Simulation summary

With HSE06 hybrid DFT, we obtain for Co on Hf's site in HfZrO4 [Pc] (polar orthorhombic phase, Hf and Zr in alternate (001) planes, charge -2, spin 3/2, about C1 symmetry, nucleus: Co with 6 O at 2.08 to 2.28 Å, part of the defect and with the most spin) (remark: transition-metal guests' couplings missed their lab check; the orbital term is left out, and may be large) a principal ⁵⁹Co hyperfine value (smallest in size) of -150 MHz, a principal ⁵⁹Co hyperfine value (middle in size) of -167 MHz, a principal ⁵⁹Co hyperfine value (largest in size) of -186 MHz and a core-polarization part of the isotropic ⁵⁹Co hyperfine coupling of -238 MHz.

Calculations on the H_i–W_Hf pair in monoclinic hafnium oxide [P21/c, monoclinic] (charge 0, spin 1/2, about C1 symmetry, nucleus: W with 1 H at 1.64 Å and 7 O at 2.01 to 2.23 Å, part of the defect and with the most spin) with HSE06 hybrid DFT (remark: transition-metal guests' couplings missed their lab check; the orbital term is left out, and may be large; the isotropic part lacks core polarization; in a test radical the isotropic part was over 25% off the all-electron value) yield an axial ¹⁸³W hyperfine coupling b (A∥ = a + 2b) of -32.7 MHz.

Calculations on the point defect Hg_Ga in gallium nitride (GaN) (charge 0, spin 1/2, about Cs symmetry, nucleus: Ga with 4 N at 1.93 to 1.94 Å, 1.94 Å from the atom with the most spin, mean of 2 alike) with DD-PBE0 on HSE06 geometries yield a quadrupole coupling eQVzz/h of ⁶⁹Ga of 11.0 MHz and a net spin on the atom (in its Voronoi cell) of -0.004 electrons.

With r²SCAN+rVV10, we obtain for W(NtBu)2(NMe2)2 adsorbed on bare AlN(10-10) (molecular adsorbate, areal density 0.59 nm⁻²) (remark: at best metastable, as a reacted form is lower in r2SCAN+rVV10) a deformation energy of the surface of 0.72 eV, a deformation energy of the adsorbate of 2.72 eV, an interaction energy of the deformed adsorbate and surface of -8.27 eV and a nonlocal dispersion term of the adsorption energy of -1.13 eV.